DFT results

Q: What does GGA-PBEsol give for LuAlTa2O8 [Imm2]?
A: The m$_e$* is 0.84 m_0.

Q: What does DFT-LDA give for Ba$_2$Pb$_2$As$_2$O [#139] (remark: doubtful: it includes the strain energy of another functional's geometry)?
A: The formation enthalpy is -0.99 eV per atom.